Computed values

r2SCAN+rVV10 predicts that SbSeI (C2/m) has an εs of 36.7.
isotropic Eliashberg theory in PBEsol gives TlMg₂ (P6̄2m) a superconducting critical temperature Tc from the isotropic Eliashberg equations of 0.6 K.
r2SCAN+rVV10 gives La₃Ge₃Cl₂ (C2/m) a largest intraband plasma frequency of 2.83 eV and a plasma frequency ratio (largest/intermediate) of 2.0.
r²SCAN gives OsV₂Li (Fm3̄m) a cell volume per atom of 13.6 Å³/atom.
GGA-PBEsol predicts that Pd2CuZn (Fm-3m) has a theoretical density of 10.68 g cm⁻³ and a density of states at the Fermi level of 0.17 per eV per atom.
r2SCAN, of the electrons alone gives MoO₃ (Cc) an optical refractive index of 2.293 and a birefringence magnitude of 0.275. Measurements on MoO3 (Pnma) find a refractive index of 2.3.
r²SCAN gives Sn₃Na₄O₈ (P4₁32) a calculated energy band gap of 3.23 eV.
r²SCAN predicts that Ni₂CaGe₂ (I4/mmm) has a total magnetic moment per atom of 0.00 μB/atom.